Simulation summary

## BaGa2O(BO3)2 (R32)
r²SCAN results
in-plane (ab) hole effective mass: 34 m_0
mh* (∥ c): 12 m_0

## NH4Sn(SO4)F (P21/c)
r2SCAN+rVV10 results
effective mass of holes at an angle of 2° to [101]: 3.4 m_0
hole effective mass mh* at 29° from the (100) normal: 9.7 m_0
effective mass of holes in the b direction: 31 m_0

## Cs2CePr2Se6 (C2/m)
r2SCAN+rVV10 results
hole effective mass mh* at 10° from [100]: 1.1 m_0
effective mass of holes in the b direction: 1.6 m_0
hole effective mass mh* at 10° from the (001) normal: 5.1 m_0

## La3CuGeSe7 (P63)
r2SCAN+rVV10 results
in-plane (ab) hole effective mass: 1.1 m_0
mh* (∥ c): 4.4 m_0

## CsS2 (I-42d)
r2SCAN+rVV10 results
in-plane (ab) hole effective mass: 8.3 m_0
mh* (∥ c): 2.4 m_0

## Tl2CaPaTe4 (P2/m)
r2SCAN+rVV10 results
effective mass of holes in the b direction: 0.19 m_0

## Fr3MnCl5 (I4/mcm)
r2SCAN+U+rVV10 results
in-plane (ab) hole effective mass: 2.6 m_0
mh* (∥ c): 9.8 m_0

## Ga2AlTe3 (C2/m)
r2SCAN+rVV10 results
hole effective mass mh* at 4° from [100]: 0.30 m_0
effective mass of holes in the b direction: 1.1 m_0
hole effective mass mh* at 4° from the (001) normal: 3.5 m_0

## TlTcH2Br8 (C2/m)
r2SCAN+rVV10 results
mh* (∥ c): 0.43 m_0
effective mass of holes in the b direction: 6.6 m_0
hole effective mass along a*: 22 m_0

## Tb7RhBr12 (R-3)
r2SCAN+rVV10 results
in-plane (ab) hole effective mass: 1.5 m_0
mh* (∥ c): 2.8 m_0

## TlAuH2Cl8 (P-1)
r2SCAN+rVV10 results
hole effective mass mh* at 10° from the (100) normal: 2.1 m_0
hole effective mass at 9° from the b axis: 3.7 m_0
hole effective mass mh* at 5° from the (001) normal: 42 m_0

## Ca2GeO4 (P21/c)
r²SCAN results
effective mass of holes in the a direction: 2.1 m_0
effective mass of holes in the b direction: 20 m_0

## Cs5AmO6 (C2/m)
r²SCAN results
effective mass of holes in the b direction: 10 m_0
hole effective mass mh* at 16° from the (100) normal: 10 m_0
hole mass 16° off the c-axis: 23 m_0

## FrSnSb (P63mc)
r2SCAN+rVV10 results
in-plane (ab) hole effective mass: 0.40 m_0
mh* (∥ c): 0.11 m_0

## Nb3Br8 (R-3m)
r2SCAN+rVV10 results
in-plane (ab) hole effective mass: 7.7 m_0
mh* (∥ c): 3.8 m_0

## C6H13ClN2 (Cmc21)
r2SCAN+rVV10 results
mh* (∥ c): 9.1 m_0
effective mass of holes in the a direction: 24 m_0